ZrN (space group Fm-3m), in compression along [110], other stresses relaxed by PBEsol -> σ_true (compression positive) at compressive strain ε = 12% 57.1 GPa, σ_true (compression positive) at compressive strain ε = 14% 69.3 GPa, σ_true (compression positive) at compressive strain ε = 16% 81.8 GPa, σ_true (compression positive) at compressive strain ε = 18% 93.5 GPa, σ_true (compression positive) at compressive strain ε = 20% 104.3 GPa
the reaction Co(tmeda)Cl2(g) + H2O2(g) → Co(s) + tmeda(g) + O2(g) + 2 HCl(g), tmeda: tetramethylethylenediamine by rev-vdW-DF2 (remark: this method missed its lab check, putting depositions too far uphill) -> reaction energy from total electronic energies 2.01 eV, reaction free energy ΔG(T = 200 °C, pi = 1 bar for each gas) 0.43 eV, reaction free energy ΔG(T = 300 °C, pi = 1 bar for each gas) 0.16 eV, reaction free energy ΔG(T = 400 °C, pi = 1 bar for each gas) -0.10 eV
α-cristobalite SiO2(101) surface with 4.9 single silanol groups/nm², reaction O-GaEt2* + H → O-GaEt(CH2CH2)* + H2 (hydrogen abstraction by a radical; following O-H* + GaEt3 → O-GaEt2* + C2H6; the grafted Ga is bonded to one O and one OH of the surface), 1.63 nm² cell by rev-vdW-DF2//r²SCAN+rVV10 (remark: not checked against measurements; no other adsorption site was searched) -> pre-reaction adsorption energy (negative = energetically favorable) -0.02 eV
NH2- and H-passivated Si(100)-2×1 (one of each per dimer, NH2 lining one side of the row and H the other), surface Si atom (bonded to N and 2 Si, and to N of the adsorbate; 1.2 Å below the adsorbate-free surface's top heavy atom) beside reacted NF3 (split into N (on Si) and 3 × F (on Si)), coverage 0.85 per nm² by PBEsol ΔSCF on r²SCAN+rVV10 geometries (remark: other products may be lower) -> EB(Si 2p3/2) (adsorbate-free surface E_vac = 0, calibrated to one experimental line) 104.51 eV, XPS chemical shift of Si 2p3/2 from the substrate component 1.13 eV
Ru (space group P63/mmc), Mn_Ru–Mn_Ru defect pair, 96-site supercell, 3.78 Å apart, on lattice sites 3.79 Å apart, sharing 4 host neighbours, parallel moments by r2SCAN (remark: the functionals find different magnetic states; this functional magnetizes the host in some of these cells, perhaps spuriously) -> μ(Mn) 3.21 μ_B
Ni(111) with its terrace covered by 4.8 Cl per nm², etch step *NiCl + *Cl → NiCl2(g) (the Ni is an adatom, and takes Cl from the terrace), 0.83 nm² cell by transition-state theory on RPBE//r²SCAN+rVV10 (remark: not checked against measurements; another form of the site takes a further ligand with no barrier; the products lie above the transition state; the saddle may be that of another motion) -> log10 of the rate constant for crossing the barrier (in s⁻¹) at 25 °C 11.2, log10 of the rate constant for crossing the barrier (in s⁻¹) at 250 °C 11.8, log10 of the rate constant for crossing the barrier (in s⁻¹) at 600 °C 12.1
A-La2O3, defect pair of the oxygen vacancy and a strontium dopant on a lanthanum site (VO–SrLa), in its lowest form at each charge by r2SCAN (remark: not checked against measurements) -> relaxation volume in charge state 0 5.0 Å³
Pt atom at an interstitial site inside a suspended 2H-MoTe2 monolayer by r²SCAN+rVV10 -> most stable charge state for EF at midgap 0.00 e
aluminum (111) (clean starting surface, added hydrogen coverage 1.2 nm⁻²), recoil ejection of AlH from the surface, kick along the outward normal to the group AlH as a whole, which has 9 Al-Al and 2 H-Al bonds to the surface and whose Al lies 0.86 Å below the highest atom, 0.83 nm² cell at 0 K, one trajectory after a recoil of 4.734 eV, the departing fragment being the kicked atoms with any ligands that hung on them, less any that have broken away by r²SCAN molecular dynamics -> Δz(t = 9.24 fs) of the outgoing fragment 0.52 Å, Δz(t = 19.11 fs) of the outgoing fragment 1.04 Å, Δz(t = 29.6 fs) of the outgoing fragment 1.56 Å, Δz(t = 40.8 fs) of the outgoing fragment 2.06 Å, Δz(t = 52.83 fs) of the outgoing fragment 2.57 Å, Δz(t = 65.39 fs) of the outgoing fragment 3.05 Å
amorphous ternary oxide containing indium and zinc in a mole ratio of 2 to 1, In atom (neighbours O at 1.99, 2.07 and 2.10 Å; nearest metal In at 2.99 Å; 2.8 Å from the defect) at an O vacancy holding one H (charge 0; as H on metal; the missing O was bonded to 3 In; nearest metals In at 2.1 Å, In at 2.2 Å, In at 2.8 Å, In at 2.9 Å and In at 3.5 Å) by HSE06 on r²SCAN geometries (remark: a learned potential made the glass; the structure isn't a minimum in HSE06; this form is never the stable one in HSE06) -> atomic s spin population ρs in the PAW sphere 0.062 electrons, on-site p spin magnetisation within the PAW radius 0.054 electrons, spin-up minus spin-down d occupation in the atom's PAW sphere 0.011 electrons
baddeleyite-type HfO2, defect pair of a niobium dopant on a hafnium site and a calcium dopant on a hafnium site (NbHf–CaHf), charge -1, atom: Nb with 7 O at 1.87 to 2.28 Å, part of the defect by PBEsol ΔSCF on r²SCAN geometries (remark: such values missed their lab check, which had only other elements) -> Nb 3d binding energy minus that of niobium substituting for hafnium in charge state +1 -0.59 eV
amorphous ternary oxide containing gallium and zinc in a mole ratio of 2 to 1, Ga atom (bonded to 4 O; 3.98 Å from the defect) at interstitial H (charge -1; as a hydroxyl; nearest metals Ga at 2.4 Å, Zn at 2.5 Å, Zn at 2.7 Å, Ga at 3.2 Å and Ga at 3.2 Å) by r2SCAN (remark: not checked against measurements; a learned potential made the glass; metals trap two of the electrons; without the cell's charged background, about 0.2 eV higher per unit of positive charge; with the core hole its sign may differ) -> Ga 1s binding energy shift without final-state effects, relative to the Ga average in the defect-free film 0.07 eV, ΔEB(Ga 1s, initial state) with respect to the same site in the defect-free cell 0.00 eV